Computed values

Formula & Space group & Case & Method & Remark & Calculated energy band gap [eV] & experimental value \\
\hline
orthorhombic Na₅TlF₈ & Immm, orthorhombic & - & hybrid DFT (HSE06) & - & 5.5 & - \\
monoclinic Mg₂Mn₃O₈ & C2/m, monoclinic & - & hybrid DFT (HSE06) & - & 3.8 & - \\
SnGeSe2 & R3m & - & hybrid DFT (HSE06) & - & 0.4 & - \\
tetragonal SmBi₂O₄Br & P4/mmm, tetragonal & - & hybrid DFT (HSE06) & 4f levels left out & 2.2 & - \\
monoclinic InSeS & P2₁/c, monoclinic & - & DD-RSH-CAM with spin-orbit coupling & - & 1.6 & - \\
tetragonal Hf₂TiN₃ & I4/mmm, tetragonal & - & DFT-PBEsol & - & 0.0 & - \\
Cu3Al20S32 & P-43m & no spin & DFT (r2SCAN) & - & 0.0 & - \\
monoclinic In₃AlN₄ & Cm, monoclinic & - & hybrid DFT (HSE06) & - & 1.4 & - \\
monoclinic Cu₁₆Cd₇SnSi₈S₃₂ & Cm, monoclinic & - & hybrid DFT (HSE06) & - & 2.2 & - \\
MgHg2Se3 & Imm2 & - & DFT (r2SCAN) & - & 0.5 & - \\
cubic CaCeReH₆ & F4̄3m, cubic & - & hybrid DFT (HSE06) & - & 2.6 & - \\
cubic MgCd₇Te₈ & F4̄3m, cubic & - & DD-r2SCANH with spin-orbit coupling & - & 1.8 & - \\
Zn2Al3CrO8 & R-3m & - & hybrid DFT (HSE06) & - & 5.2 & - \\
monoclinic Zn₂Sn₂SbP₃ & C2, monoclinic & - & DD-r2SCANH with spin-orbit coupling & - & 1.0 & - \\
monoclinic Zn₈MoP₈Se₇S₁₆ & Cm, monoclinic & - & hybrid DFT (HSE06) & - & 1.5 & - \\
orthorhombic Hf₄GaC₂ & Cmcm, orthorhombic & - & DFT (r2SCAN) & - & 0.0 & - \\
monoclinic Ca₂WO₅ & P2₁/c, monoclinic & - & hybrid DFT (HSE06) & - & 4.2 & - \\
hexagonal Zr₅Sb₃N & P6₃/mcm, hexagonal & - & DFT (r2SCAN) & - & 0.0 & - \\
hexagonal Nb₃AlC₂ & P6₃/mmc, hexagonal & - & hybrid DFT (HSE06) & - & 0.0 & - \\
wolframite-type manganese(II) molybdate & - & - & hybrid DFT (HSE06) & - & 2.1 & - \\
cubic cadmium polonide & F4̄3m, cubic & - & HSEsol & - & 0.1 & - \\
NiV15Si8O56 & R3 & - & hybrid DFT (HSE06) & - & 2.1 & - \\
orthorhombic Na₂Zn₃ & Immm, orthorhombic & - & DFT (r2SCAN) & - & 0.0 & - \\
orthorhombic germanium(II) sulfide & Pnma, orthorhombic & - & an optimally tuned hybrid with spin-orbit coupling & - & 1.8 & band gap = 1.8 eV (300 K) \\
orthorhombic Ac₃CoO₆ & Cmc2₁, orthorhombic & - & hybrid DFT (HSE06) & - & 3.3 & - \\
Sr2AlNbO6 & Fm-3m & - & hybrid DFT (HSE06) & - & 4.5 & - \\
monoclinic Sb₃AsTe₆ & P2₁/m, monoclinic & - & hybrid DFT (HSE06) & - & 0.4 & - \\
hexagonal Bi₂Ge₃O₉ & P6₃/m, hexagonal & - & hybrid DFT (HSE06) & - & 4.7 & - \\
tetragonal Zn₂SeS & P4̄m2, tetragonal & - & r2SCAN+rVV10 & - & 2.2 & - \\
tetragonal gadolinium sesquitelluride & P4̄m2, tetragonal & - & hybrid DFT (HSE06) & - & 0.4 & - \\
cubic InGa₃Sb₄ & P4̄3m, cubic & start: HSE06 & GW (G₀W₀@HSE06) & - & 0.6 & Ga0.75In0.25Sb (alloy, F-43m): band gap = 0.5 eV (polycrystal, 300 K, electrical and optical) \\
monoclinic TlLa(CO₃)₂ & C2/c, monoclinic & - & G0W0 with spin-orbit coupling & - & 7.0 & - \\